Calculations on a single Mg atom adsorbed on Ir(111) with r2SCAN+rVV10 (remark: this method missed its lab check on metal adatoms) yield an adatom adsorption energy, E_ads = E(slab+atom) − E(slab) − E(atom) of -2.995 eV.